First-principles data

a-InGaZnO₄ (low density, 4.75 g/cc), Zn atom (bonded to 4 O; 3.93 Å from the defect) at interstitial H (charge -1; as H on metal; nearest metals Ga at 1.6 Å, In at 2.6 Å, Zn at 2.7 Å, In at 3.4 Å and Ga at 3.6 Å) by r2SCAN (remark: such values missed their lab check; a learned potential made the glass; usually not the lowest form at this charge; the sign means little, as η is near 1) -> ⁶⁷Zn quadrupolar coupling constant C_Q -25.5 MHz, EFG asymmetry parameter η 0.95